First-principles data

Crystal & Symmetry & Theory & Result & observed \\
\hline
cubic NpTc₃C & Pm3̄m & r²SCAN & solar absorptivity of a planar surface 38 %; plasmonic quality factor −ε1/ε2 at 633 nm 0.00; spectral reflectance at 633 nm 57 %; visible light transmittance of a film 10 nm thick 18 %; 633 nm reflectivity contrast between light polarizations 0 points; ratio of the two largest principal plasma energies (smaller/larger) 1 & - \\
LaPt3B & P4mm & r²SCAN & highest zone-centre vibrational wavenumber excluding the longitudinal-optical (LO) shift 550 cm^-1; minimum optical vibrational frequency 79 cm^-1; La vibrational wavenumber (in phase with its own images) 108 cm^-1 & - \\
hexagonal NbSBr₃ & P6₃/m & r2SCAN+D4 & volume 36.4 Å³/atom & - \\
rhombohedral TlF₃ & R3̄c & r²SCAN & heat of formation -1.95 eV/atom & TlF3 (Pnma): formation enthalpy = -573.2 kJ/mol (298 K) \\
monoclinic SnO & P2₁/c & an independent-particle absorption spectrum (r2SCAN, shifted to HSE06's gap) & birefringence value (Δn) at λ = 589 nm 0.194; refractive index at 589 nm 2.63; calculated optical absorption edge minus bandgap 0.48 eV & SnO (P4/nmm): refractive index = 2.78 (at 589 nm) \\
orthorhombic LiAlI₄ & Pmn2₁ & r2SCAN+rVV10 & max. k_t² 1.9 %; largest longitudinal piezoelectric strain constant d33* 10.9 pC/N; max. longitudinal piezoelectric e coefficient 0.17 C/m2; g33,max 154.0 mV m/N; dh 4.5 pC/N; maximum shear piezoelectric coefficient over all crystal orientations 25.6 pC/N & - \\
LiPd2H & I4/mmm & GGA-PBEsol & volume 10.7 Å³/atom & - \\
hexagonal LiBC & P6₃/mmc & r²SCAN & volume 7.6 Å³/atom & - \\
MnFe2H & Cm & r²SCAN & density 7.06 g/cm³; cohesive energy 3.62 eV/atom & - \\
SrZnGeO4 & I-4 & GGA-PBEsol & volume 14.2 Å³/atom & - \\
cubic Rb2TiF6 & Fm-3m & r²SCAN & magnetization M 0.00 Bohr magnetons per atom & - \\
tetragonal BaAg₂O₄ & I4₁/a & HSE & calculated minimum vertical gap between the valence and conduction bands 2.57 eV; density 6.58 g/cm³ & - \\